Simulation summary

We ran r²SCAN+rVV10 on CaFe2O4-type strontium yttrate and found that its crystallographic density D_x is 5.40 g/cc, its decomposition energy (negative if stable) is -20 meV/atom and its energy of cohesion is 6.84 eV atom⁻¹. In the lab, it shows a density of 5.28 g/cm³ (polycrystal, 298 K, 98.8% dense, geometric measurement).
We ran DFT (r2SCAN) on tetragonal Zn₂SnS₄ in I-42m and found that its crystallographic density D_x is 3.97 g/cc, its decomposition energy (negative if stable) is 42 meV/atom and its energy of cohesion is 3.30 eV atom⁻¹.
When triclinic CuIn₂₄As₇Se₄₈ in P1 is calculated with r²SCAN+rVV10, the crystallographic density D_x is 5.45 g/cc, the decomposition energy (negative if stable) is 50 meV/atom, the energy of cohesion is 3.23 eV atom⁻¹ and the electronic DOS g(E_F) is 0.00 per eV per atom.
We ran DFT (r2SCAN) on monoclinic Hg₁₂Cd₁₁TiO₂₄ in C2/m and found that its crystallographic density D_x is 8.70 g/cc, its decomposition energy (negative if stable) is 45 meV/atom, its energy of cohesion is 2.83 eV atom⁻¹ and its electronic DOS g(E_F) is 0.09 per eV per atom.